{"compound": "indium antimonate", "space_group": "I4₁md, no. 109", "method": "HSE06 hybrid DFT", "remark": "or more", "min[E_CB2(k) − E_CB1(k)] for k near the CBM (HSE06) [eV]": 3}
{"compound": "vanadium nitride V₄N", "space_group": "P3₁21, no. 152", "method": "r2SCAN meta-GGA", "cell volume per atom [Å3/atom]": 12}
{"compound": "K₃P(101̄0) with a MgI₂(0001) overlayer, lattice match 2", "method": "r2SCAN+rVV10", "W_sep [J/m2]": 0.141, "shortest distance across the interface [Å]": 3.42, "interface dipole potential step ΔV [eV]": 0.710}
{"compound": "P-3m1 SnS2(0001) on P42/ncm AuI(001)", "method": "r2SCAN+rVV10 with HSE06 band edges", "VBO (film relative to the substrate) [eV]": -1.79, "CBO (film relative to the substrate) [eV]": -1.61}
{"compound": "CdCl₂(0001) with an InSe(0001) [P6₃/mmc] overlayer", "method": "r2SCAN+rVV10", "W_sep [J/m2]": 0.232, "shortest distance across the interface [Å]": 3.80, "interface dipole potential step ΔV [eV]": 0.0488}
{"compound": "KDyS₂(0001) with a LiI(100) overlayer, lattice match 3", "method": "r2SCAN+rVV10 with HSE06 band edges", "remark": "4f levels left out", "VBO (film relative to the substrate) [eV]": -3.49, "CBO (film relative to the substrate) [eV]": -1.69}
{"compound": "ScGe/Si(001) Schottky junction", "method": "r2SCAN meta-GGA", "interface energy E_int [J/m2]": -0.120}
{"compound": "SrS₂(112) with a LiF(100) overlayer", "method": "r2SCAN+rVV10", "W_sep [J/m2]": 0.499, "shortest distance across the interface [Å]": 2.38, "interface dipole potential step ΔV [eV]": -1.06}
{"compound": "yttrium osmium germanide YOs₄Ge₂", "space_group": "P4₂/mnm, no. 136", "method": "DFT (PBEsol)", "incompressibility [GPa]": 239}
{"compound": "hexagonal Si₃N₄(0001) with a cubic ZnS(111)A overlayer", "method": "r2SCAN+rVV10 with HSE06 band edges", "VBO (film relative to the substrate) [eV]": -1.06, "CBO (film relative to the substrate) [eV]": -3.45}
{"compound": "GaAsSb (Sb content 31.25%)/InAlAs (In content 12.5%) heterostructure (substrate: AlAs(001))", "method": "HSE06+SOC", "CBO (second layer relative to the first layer) [eV]": 0.0867, "VBO (first layer relative to the second layer) [eV]": 0.903, "calculated band gap E_g of the first layer [eV]": 0.900, "calculated band gap E_g of the second layer [eV]": 1.89}
{"compound": "Fm-3m Al(100) on Fd-3m ZnGa2O4(110)", "method": "r2SCAN+rVV10", "remark": "this method failed a lab check: work of separation", "W_sep [J/m2]": 2.03}
{"compound": "Ba₂OTe(001) with a KI(100) overlayer", "method": "r2SCAN+rVV10", "W_sep [J/m2]": 0.420, "shortest distance across the interface [Å]": 3.58, "interface dipole potential step ΔV [eV]": 0.0939}
{"compound": "TiGe₂/SiGe(001) Schottky junction", "method": "r2SCAN with HSE06 band edges", "n-type SBH [eV]": 0.746, "p-type SBH [eV]": 0.288}
{"compound": "Ni(111) with an Ag(111) overlayer", "method": "r2SCAN+rVV10", "W_sep [J/m2]": 2.82, "shortest distance across the interface [Å]": 2.50, "contact potential difference (CPD) [eV]": -0.422}
{"compound": "magnesium palladium phosphide Mg₂Pd₈P", "space_group": "P4/mmm, no. 123", "method": "r2SCAN meta-GGA", "cell volume per atom [Å3/atom]": 15}
{"compound": "Si(111) with a BaF₂(111) overlayer", "method": "r2SCAN+rVV10 with HSE06 band edges", "VBO (film relative to the substrate) [eV]": -6.17}
{"compound": "Sb(0001) contact on MgI₂(0001)", "method": "r2SCAN+rVV10 with HSE06 band edges", "remark": "this method failed a lab check: a barrier's change between two metals on one substrate", "n-type SBH [eV]": 1.23, "p-type SBH [eV]": 2.91}
{"compound": "Pm-3m FeCo(110) on Pnma LaGaO3(001), fit 2", "method": "r2SCAN+rVV10", "remark": "this method failed a lab check: work of separation", "W_sep [J/m2]": 1.77}
{"compound": "NiPS₃(001) with a ZnO(112̄0) overlayer", "method": "r2SCAN+rVV10 with HSE06 band edges", "VBO (film relative to the substrate) [eV]": 0.134, "CBO (film relative to the substrate) [eV]": -0.337}
{"compound": "BaAl₂Te₄(100) with a BPO₄(100) overlayer", "method": "r2SCAN+rVV10 with HSE06 band edges", "VBO (film relative to the substrate) [eV]": -6.53, "CBO (film relative to the substrate) [eV]": 1.09}
{"compound": "SnPS₃ (2L)", "method": "r2SCAN+rVV10", "interfacial normal stiffness [GPa/nm]": 37.3, "shear stiffness per unit area [GPa/nm]": 9.85, "interlayer gap between outermost atomic planes [Å]": 3.10}
{"compound": "MgO(100) with a monoclinic Ga₂O₃(100) overlayer", "method": "r2SCAN+rVV10", "W_sep [J/m2]": 2.06, "shortest distance across the interface [Å]": 2.05, "interface dipole potential step ΔV [eV]": 1.34}
{"compound": "intermetallic Ca₄Pb₃Sn", "space_group": "P4/mmm, no. 123", "method": "DFT (PBEsol)", "incompressibility [GPa]": 40}